Simulation summary

Within r2SCAN meta-GGA, As2Au2Pd3Sn (space group Cm) (remark: doubtful: it relaxed to a cell whose proportions differ from the given one's by over 8%) is found to have a calculated Eg of 0.0 eV.